DFT results

InGaZnO4 in P2/m, W on In's site, with its cations ordered, in its lowest form at each charge / DD-r2SCAN (remark: the supercell may bias an open shell's anisotropy; not checked against measurements) / linear strain dependence of the formation energy under in-plane biaxial tension on (001), defect charge +2, Fermi level pinned at the valence band edge: 186 meV/% / strain derivative of the defect formation energy under uniaxial tension along [100], charge state +2, Fermi level at the VBM: 33 meV/%
a-SiO$_{2}$ with an OH site density of 4.1 sites/nm², reaction [C4H10O2Si]H* + HfCl4 → [C4H10O2Si]HfCl3* + HCl at a full inhibitor layer of butyltrihydroxysilane (bound by Si(nBu)(OH)3 + H* → SiC4H11O2* + H2O; 2.8 per nm²), A = 1.45 nm², P = 10 Pa / transition-state theory on r2SCAN+rVV10 (remark: not checked against measurements; one patch of a glass that a learned potential made; the slab has a lower form; with estimated vibrations) / log10 of the net rate per site in s⁻¹ at 150 °C, ignoring competing reactions: 3.1 / log10 of the net rate per site in s⁻¹ at 250 °C, ignoring competing reactions: 4.1 / log10 of the net rate per site in s⁻¹ at 350 °C, ignoring competing reactions: 4.1